DFT results

When the reaction RuO4 → RuO4 (which only trades O with the surface, and is left with no bond to it) on amorphous SiO2 with 4.1 Si-CH3 per nm² (1.45 nm² cell, gas at 10 Pa) is calculated with transition-state theory on r2SCAN+rVV10 (remark: this method missed its lab check on sticking probabilities; a lower path may exist; a lower, reacted state exists; may include the release of crowding strain; one patch of a glass that a learned potential made; the saddle may be that of another motion; the slab may have a lower form; with estimated vibrations), the log10 of the prefactor of the reaction from the adsorbed state in s⁻¹ (250 °C) is 11.6 and the log10 of the rate constant of the reaction from the adsorbed state in s⁻¹ (250 °C) is -11.7. We ran r2SCAN meta-GGA on an O atom (bonded to 1 In and 2 Ga at 1.82 to 2.26 Å) in reduced-density amorphous InGaZnO4 (ρ = 4.75 g cm⁻³) (defect-free, quenched sample 6) (remark: such values missed their lab check; a learned potential made the glass) and found that its quadrupole coupling C_Q of ¹⁷O is 5.54 MHz and its field-gradient asymmetry η is 0.42. When the N-vacancy pair (N_O–V_O) in ferroelectric orthorhombic HfO2 (in its lowest form at each charge) is calculated with HSE06 hybrid DFT (remark: not checked against measurements), the transition level above valence band (+1/0) is 4.06 eV, the pressure coefficient of the transition level's height above the valence band (+1/0) is -5 meV/GPa and the pressure coefficient of the transition level's depth below the conduction band (+1/0) is 14 meV/GPa. When the reaction CH2CO* → CH2* + CO* on Ru(0001) is calculated with r2SCAN+rVV10//rev-vdW-DF2 (remark: not checked against measurements), the reaction energy (each species adsorbed separately) is -0.72 eV. We ran ωB97M-V with measured sublimation enthalpies on the reaction MoH2Cp2(g) + 20 H2O(g) → Mo(s) + 10 CO2(g) + 26 H2(g) (remark: this method missed its lab check) and found that its reaction enthalpy at 298 K is 6.81 eV.